| Compound | System | Method | Kinetic energy of the W along the normal (at 107.4 fs) [eV] | Kinetic energy of the W along the normal (at 132.34 fs) [eV] | Kinetic energy of the W along the normal (at 164.15 fs) [eV] | Kinetic energy of the W along the normal (at 198.2 fs) [eV] | Kinetic energy of the W along the normal (at 233.77 fs) [eV] |
|---|---|---|---|---|---|---|---|
| initially bare W(110), then modified (added O: 10.6 per nm²) | recoil ejection of W from the surface, kick along the outward normal to the W atom, which has 10 W-W and 3 W-O bonds to the surface and lies 1.16 Å below the highest atom, 0.85 nm² cell at 0 K, one trajectory after a recoil of 17.97 eV | r²SCAN molecular dynamics | 4.29 | 2.99 | 2.26 | 1.96 | 1.83 |